compound & case & theory & remark & ¹⁷⁷Hf Fermi contact hyperfine interaction [MHz] & axial hyperfine constant b of hafnium-177 with A∥ = a + 2b [MHz] \\
\hline
m-HfO2 & fluorine-hydrogen pair (F_O–H_i), charge +1, spin 1/2, on the O site with 3 Hf at a mean 2.08 Å, about C1 symmetry, nucleus: Hf with 7 O at 2.05 to 2.24 Å, 3.34 Å from the atom with the most spin & r2SCAN on HSE06 geometries & hardly checked against measurements for such a metal; this charge is never the stable one; the orbital term is left out, and may be large; the isotropic part lacks core polarization & 14.0 & -0.85 \\